Computed values

## H-terminated Si(110) except at the reaction site, reaction F* + H* → HF(g) (recombinative desorption) at two bonded surface atoms (Ge-F and Ge-H), 1.25 nm² cell
transition-state theory on rev-vdW-DF2//r²SCAN+rVV10 results
remark: r2SCAN+rVV10 missed its lab check on barriers
log10 of the rate constant of crossing the barrier in s⁻¹ (400 °C): -0.8
log10 of the rate constant of crossing the barrier in s⁻¹ (600 °C): 2.5
log10 of the rate constant of crossing the barrier in s⁻¹ (800 °C): 4.5
log10 of the rate constant of crossing the barrier in s⁻¹ (1000 °C): 5.9

## Si(100)-(2×1), with one OH and one H on each dimer, and every OH on the same side of the row, reaction O-H* + BCl3 → O-BCl2* + HCl (first ligand exchange), 1.18 nm² cell
transition-state theory on r²SCAN+rVV10 results
remark: this method missed its lab check on barriers
log10 of the rate constant of crossing the barrier in s⁻¹ (from the adsorbed state, 400 °C): 6.4

## α-cristobalite SiO2(101) with 2.4 OSiMe3 and 2.4 OH per nm², etch step (*O)Si(CH3)3 + HF(g) + NH3(g) → (*O)SiF(CH3)2 + CH4(g) + NH3(g) (HF replacing CH3, with NH3 as the proton's relay), 1.63 nm² cell
transition-state theory on rev-vdW-DF2//r²SCAN+rVV10 results
remark: r2SCAN+rVV10 missed its lab check on barriers; a higher saddle may lie on the way
log10 of the rate constant of crossing the barrier in s⁻¹ (from the adsorbed state, 25 °C): -24.0
log10 of the rate constant of crossing the barrier in s⁻¹ (from the adsorbed state, 250 °C): -8.2
log10 of the rate constant of crossing the barrier in s⁻¹ (from the adsorbed state, 600 °C): 0.2